{"compound": "CaZn2O3", "space_group": "Immm", "system": "at 15 GPa", "method": "MACE-MPA-0 (machine-learned potential)", "volume per atom [Å^3/atom]": 10.9}